[SCAN] rock-salt CsI, (110) slab, 10.8 Å thick film (remark: doubtful: it includes the strain energy of another functional's geometry): γ_surf = 0.17 J m⁻²
[DFT-LDA] TaLuO₄ [Pc], (010) slab, 10.1 Å thick film: γ_surf = 1.11 J m⁻²
[vdW-DF-cx] Ga3NPAs [Cm], (010) surface, 7.3 Å film (remark: doubtful: it includes the strain energy of another functional's geometry): γ_surf = 0.83 J m⁻²
[DFT (PBE)] BiNaSSe [Pmn2₁], (100) slab, 6.3 Å thick film: γ_surf = 0.17 J m⁻²
[PBE+rVV10L] wurtzite InN, (112̄0) slab, 7.1 Å thick film (remark: doubtful: it includes the strain energy of another functional's geometry): γ_surf = 1.50 J m⁻²
[optB88-vdW] TiPdSi2 [Pmc21], (010) surface, 4.8 Å film (remark: doubtful: it includes the strain energy of another functional's geometry): γ_surf = 1.38 J m⁻²
[PET-OMat-S (machine-learned potential)] rock-salt YbS [Fm-3m], (001) surface, 11.3 Å film: γ_surf = 0.44 J m⁻²
[DFT (PBE)] rock-salt ScN, (001) slab, 11.2 Å thick film (remark: doubtful: it includes the strain energy of another functional's geometry): γ_surf = 1.14 J m⁻²
[PET-MAD-S 1.6 (machine-learned potential)] yuanjiangite (SnAu), (101̄0) slab, 11.3 Å thick film: γ_surf = 0.69 J m⁻²
[PET-OMAD-S (machine-learned potential)] MoW₂Si₆ [Fmmm], (010) slab, 7.9 Å thick film: γ_surf = 2.47 J m⁻²
[PET-MAD-S 1.6 (machine-learned potential)] Ba2N [R-3m], (10-11) surface, 16.8 Å film: γ_surf = 0.31 J m⁻²
[r2SCAN meta-GGA] ordered Ga₀.₂Al₀.₈As [I4̄], (100) slab, 9.0 Å thick film (remark: doubtful: it includes the strain energy of another functional's geometry): γ_surf = 1.44 J m⁻²